[r²SCAN] hexagonal InGaAlN3 (P6_3mc), lead-for-indium substitution, 1 out of 8: length of lattice vector a = 3.269 Å, unit-cell edge length c = 16.22 Å, average distance from the dopant site to its 4 nearest neighbors = 2.216 Å, relative variation of the volume per atom = 0.943 %
[r²SCAN] rhombohedral cadmium cyanamide (CdCN2) (R-3m), gallium-for-cadmium substitution, x_Ga = 25%: length of lattice vector a = 3.486 Å, unit-cell edge length c = 14.47 Å, average distance from the dopant site to its 6 nearest neighbors = 2.253 Å, relative variation of the volume per atom = -3.995 %
[r²SCAN] tetragonal bismuth oxytelluride (Bi2O2Te) (I4/mmm), platinum-for-bismuth substitution, 1 out of 10: length of lattice vector a = 3.962 Å, unit-cell edge length c = 13.77 Å, average distance from the dopant site to its 4 nearest neighbors = 2.664 Å, relative variation of the volume per atom = 6.271 %
[r²SCAN] tetragonal SnTe3 (P4/nmm): length of lattice vector a = 4.425 Å, unit-cell edge length c = 13.21 Å, mass density = 6.441 g/cm³, average nearest-neighbor distance = 3.094 Å, shortest interatomic contact = 3.059 Å
[r²SCAN] L12 FePt3, scandium-for-iron substitution, 1 out of 8 (remark: not the ground state): length of lattice vector a = 3.902 Å, average distance from the dopant site to its 12 nearest neighbors = 2.796 Å, relative variation of the volume per atom = 0.915 %
[r²SCAN] trigonal PdBiSe (P3m1): length of lattice vector a = 4.023 Å, unit-cell edge length c = 4.940 Å
[r2SCAN+rVV10] 6R-tantalum diselenide (R3m), hafnium-for-tantalum substitution (site 2 of 2), x_Hf = 25%: length of lattice vector a = 3.523 Å, unit-cell edge length c = 38.05 Å, average distance from the dopant site to its 6 nearest neighbors = 2.650 Å, relative variation of the volume per atom = 3.397 %
[GGA-PBEsol] orthorhombic Ca2RhPdSn4 (Amm2): length of lattice vector a = 7.460 Å, unit-cell parameter b = 4.365 Å, unit-cell edge length c = 10.89 Å